Simulation summary

Within HSE06+SOC, the Zn0.9375Cd0.0625Se–ZnSe0.8125Te0.1875 heterointerface, pseudomorphic on GaAs(001) is found to have a conduction band offset (second layer relative to the first layer) of 0.123 eV, a valence band offset (first layer relative to the second layer) of -0.347 eV, a calculated Eg(first layer) of 2.230 eV and a calculated Eg(second layer) of 2.006 eV.

Within r2SCAN+rVV10 with HSE06 band edges, titanium disilicide (001) (Fddd) deposited on hexagonal cadmium sulfide (0001)A (remark: this method failed a lab check: a barrier's change between two metals on one substrate) is found to have a ΦBn of 0.25 eV and a ΦBp of 1.94 eV.

a-Ga0.8Ba0.2O1.4 deposited on indium arsenide was studied in dielectric-dependent PBE0 (remark: a learned potential made the glass; this method failed its lab check), where its calculated dielectric film band gap (Eg) equals 5.283 eV.

Within r2SCAN+rVV10, copper zinc germanium selenide (103) with a chromium aluminum carbide (0001) overlayer is found to have a d_min (film–substrate) of 2.34 Å and an interface dipole potential of -0.20 eV.

Within r2SCAN with HSE06 band edges, a nickel triphosphide contact on silicon(111) (remark: this method failed its lab check) is found to have a ΦBn of 0.43 eV and a ΦBp of 0.68 eV.

amorphous SiO2/largely crystalline HfO2 with a layer of Ge-Al oxide containing 75% Ge and 25% Al was studied in DFT-r2SCAN (remark: a learned potential made the glass), where its Vth shift equals 0.017 V, its thickness added by the inserted layer equals 2.520 Å and its excess energy per cation over the crystalline oxide equals 0.375 eV.

a TaRh3 contact on AlGaAs2(001) was studied in r2SCAN with HSE06 band edges (remark: this method failed its lab check), where its ΦBn equals 0.90 eV and its ΦBp equals 0.84 eV.

the Cd0.5625Mg0.4375S0.875Te0.125–cadmium sulfide heterointerface, pseudomorphic on CdS(001) was studied in HSE06+SOC, where its conduction band offset (second layer relative to the first layer) equals -0.512 eV, its valence band offset (first layer relative to the second layer) equals 0.285 eV, its calculated Eg(first layer) equals 2.336 eV and its calculated Eg(second layer) equals 2.109 eV.